* cubic Cr5V3 (Im-3m, #229), neutral vanadium-on-chromium antisite defect (next to 2 Cr and 6 V), 32-atom cell, Cr-rich growth conditions: r2SCAN+rVV10 formation energy -0.27 eV
* tetragonal FePTa4 (P4/mcc, #124), neutral phosphorus-on-iron antisite defect (P_{Fe}), relative to the pure elements, supercell of 24 atoms: vdW-DF2 (remark: doubtful: it includes the strain energy of another functional's geometry) formation energy -1.21 eV